r2SCAN+SOC gives Mg4Y5Zn (P4/mmm, #123) a density of electronic states g(E) within roughly 0.2 eV on either side of the Fermi level of 1.084 states/eV per atom. r2SCAN+D3(BJ)-ATM predicts that the (010) surface of TiBi2 (Fddd) (5.1 Å film) has a density of electronic states g(E) within roughly 0.2 eV on either side of the Fermi level of 0.728 states/eV per atom. PBEsol gives a (101)-oriented HfTa2Ge2 surface (P4/mbm, #127) (12.5 Å film) a density of electronic states g(E) within roughly 0.2 eV on either side of the Fermi level of 0.477 states/eV per atom. PBEsol gives the (110) surface of Sc4ZrRh5 (P4/mmm) (9.0 Å film) a density of electronic states g(E) within roughly 0.2 eV on either side of the Fermi level of 0.618 states/eV per atom.